Calculations on SeOF2 (P21/m) (at 3 GPa) with rVV10 yield a lowest zone-center optical phonon frequency (negative if imaginary) of 84.51 cm^-1.

With hybrid DFT (HSE06), we obtain for Na3CuAgAuC6 (Cm) a crystal density of 3.817 g/cm^3, a mean nearest-neighbour (NN) spacing of 1.788 angstrom, a unit-cell parameter a of 11.64 angstrom, a cell length b of 5.348 angstrom, a c of 7.432 angstrom and a lattice angle β of the conventional cell of 106.6 deg.

Calculations on InAl4AsSb4 (R3m) (on the lattice of InGa4AsSb4) with DFT (r2SCAN) (remark: without LO-TO splitting) yield a top zone-centre optical mode of 358 cm^-1.

With DFT (LDA), we obtain for GaBNAs (P-6m2) (remark: doubtful: the gap is so narrow that the bands may be inverted) an electron effective mass of 0.10 mₑ.

With hybrid DFT (HSE06), we obtain for Nb2H (C222) a density of states within about 0.2 eV of the Fermi energy of 0.447 states/eV per atom and an avg. Fermi velocity vF of 5.929 10⁵ m/s.

With DFT (PBEsol), we obtain for Ni5As (Cmmm) an incompressibility of 218 GPa.

Calculations on HgMg4STe4 (R3m) with hybrid DFT (HSE06) yield a calculated band-gap energy of 1.4 eV.

Calculations on InGaAs2 (Cm) with DFT (r2SCAN) yield a crystal density of 5.453 g/cm^3, a mean nearest-neighbour (NN) spacing of 2.499 angstrom, a unit-cell parameter a of 7.188 angstrom, a cell length b of 12.45 angstrom, a c of 6.826 angstrom and a lattice angle β of the conventional cell of 90.01 deg.